Calculated properties

[MACE-MPA-0 (machine-learned potential)] (10-11) intermetallic IrRh2In4 surface in R-3m, #166, film thickness 3.8 Å: surface energy = 1.00 J/m2
[HISS] (100) Sr2Ag2NiO2Se2 surface in I4/mmm, #139, film thickness 7.9 Å (remark: doubtful: it includes the strain energy of another functional's geometry): surface energy = 0.94 J/m2
[rev-vdW-DF2] (0001) intermetallic IrCo2Al4 surface in R-3m, #166, film thickness 6.5 Å (remark: doubtful: it includes the strain energy of another functional's geometry): surface energy = 1.96 J/m2
[PBEsol] PtCuAl in F-43m, (110) surface, 10.2 Å film: surface energy = 1.36 J/m2
[LDA] (100) intermetallic Sc2Cu2Zn3 surface in C2/m, #12, film thickness 4.2 Å (remark: doubtful: it includes the strain energy of another functional's geometry): surface energy = 1.85 J/m2
[HSE06] (100) CsThS2F surface in P21/m, #11, film thickness 7.9 Å: surface energy = 0.42 J/m2
[HSE06] (110) intermetallic Fe2CoAl surface in F-43m, #216, film thickness 9.9 Å (remark: doubtful: it includes the strain energy of another functional's geometry): surface energy = 1.58 J/m2
[PBEsol+D3(BJ)] MgZnS2 in I-42d, (110) surface, 9.8 Å film (remark: doubtful: it includes the strain energy of another functional's geometry): surface energy = 0.81 J/m2
[AM05] (110) intermetallic Ti2TaMn3 surface in P4/mmm, #123, film thickness 8.4 Å (remark: doubtful: it includes the strain energy of another functional's geometry): surface energy = 3.17 J/m2
[PET-OMat-S (machine-learned potential)] HfNi2Si2 (hafnium nickel silicide) in I4/mmm, #139, (100) facet, film thickness 3.7 Å: surface energy = 1.98 J/m2
[PBEsol] (001) intermetallic Mg5YAg6 surface in P2/m, #10, film thickness 14.2 Å: surface energy = 0.96 J/m2
[PET-OMat-S (machine-learned potential)] (10-10) intermetallic YNiSn surface in P-62m, #189, film thickness 18.7 Å: surface energy = 1.22 J/m2
[PBEsol] (010) intermetallic MnFe2Ni3 surface in Amm2, #38, film thickness 3.4 Å: surface energy = 2.51 J/m2
[HSE06] Ca5Ga in P4/mmm, (110) surface, 10.6 Å film (remark: doubtful: it includes the strain energy of another functional's geometry): surface energy = 0.49 J/m2
[HSE06] BaAg2HfSe4 (barium silver hafnium selenide) in I222, #23, (001) facet, film thickness 12.7 Å: surface energy = 0.19 J/m2
[PBEsol] (110) cubic double perovskite Ba2YMoO6 surface, film thickness 5.9 Å: surface energy = 1.22 J/m2
[EAM (force field)] (10-11) intermetallic Cu3Al2 surface in R-3m, #166, film thickness 7.0 Å: surface energy = 1.30 J/m2
[vdW-DF2] ScIn3S6 (scandium indium sulfide) in P21/m, #11, (010) facet, film thickness 5.7 Å (remark: doubtful: it includes the strain energy of another functional's geometry): surface energy = 0.28 J/m2
[GAM] (100) intermetallic TaPtNiCu surface in I-4m2, #119, film thickness 7.5 Å (remark: doubtful: it includes the strain energy of another functional's geometry): surface energy = 2.40 J/m2
[r2SCAN] Sr2CuO2Br in R-3m, (11-20) surface, 8.0 Å film: surface energy = 0.69 J/m2
[PET-OMat-S (machine-learned potential)] (110) intermetallic LaYAg2 surface in P4/mmm, #123, film thickness 7.7 Å: surface energy = 0.75 J/m2
[LDA] MgScRhPt in F-43m, (110) surface, 8.9 Å film (remark: doubtful: it includes the strain energy of another functional's geometry): surface energy = 1.72 J/m2
[MACE-MPA-0 (machine-learned potential)] TiNb4C4 in I4/m, (001) surface, 6.7 Å film: surface energy = 2.01 J/m2
[SevenNet-0 (machine-learned potential)] (100) intermetallic LuZnSn2 surface in P4/nmm, #129, film thickness 4.3 Å: surface energy = 0.61 J/m2